Computed values

crystal; symmetry; theory; enthalpy of formation [eV/atom]
Na4RuIr3Si4; P-42m; r2SCANh; -0.54
Ac2C2N; I41/amd; r2SCAN+rVV10; -0.64
Al4Ge3O12; P21212; r2SCANh; -2.59
Pb16PdZr3Ti12O48; P4mm; HSEsol; -2.35